DFT results

Th4CS3 (Cmmm, orthorhombic) was studied in derived from the RPA on the volume (on r²SCAN's orbitals), where its mass of Th per volume by the RPA equals 8.70 g/cm³. thorium platinum phosphide (Th2Pt4P3) (I-4m2, tetragonal) was studied in derived from the RPA on the volume (on r²SCAN's orbitals), where its mass of Th per volume by the RPA equals 4.65 g/cm³. Within derived from the RPA on the volume (on r²SCAN's orbitals), calcium thorium nitride (CaTh3N4) (Cmmm, orthorhombic) is found to have a mass of Th per volume by the RPA of 8.55 g/cm³. Th2NiSi2 (C2/m) was studied in derived from the RPA on the volume (on r²SCAN's orbitals), where its mass of Th per volume by the RPA equals 7.35 g/cm³. Th2Cu2Sn intermetallic (P4/mbm, tetragonal) was studied in derived from the RPA on the volume (on r²SCAN's orbitals), where its mass of Th per volume by the RPA equals 6.82 g/cm³.